{"formula": "Rh2ScTe2Yb", "sg": "P-4m2, tetragonal", "case": "-1% biaxial strain in the (001) plane", "xc": "MS2", "mean density of states in a window of roughly ±0.2 eV centred on EF [states/eV per atom]": 0.545}
{"formula": "Mg5Pd4Pt", "sg": "P4/mmm", "xc": "DFT (r2SCAN)", "a [Å]": 3.041, "lattice constant c [Å]": 16.86, "theoretical density [g/cm³]": 7.910, "avg. NN distance rNN [Å]": 2.726, "minimum first-shell coordination distance d_min of Pd [Å]": 2.725, "maximum first-shell bond length around palladium [Å]": 3.375}
{"formula": "Cd2HgMgTe4", "sg": "P3m1, trigonal", "case": "P3m1 order with 10% unlike pairs", "xc": "BEEF-vdW", "total energy minus that of the P3m1 configuration in which 20% of pairs are unlike [meV/atom]": -0.865}
{"formula": "AgAuCoPdSn4", "sg": "Cm, monoclinic", "xc": "DFT (PBEsol)", "mean density of states in a window of roughly ±0.2 eV centred on EF [states/eV per atom]": 0.531}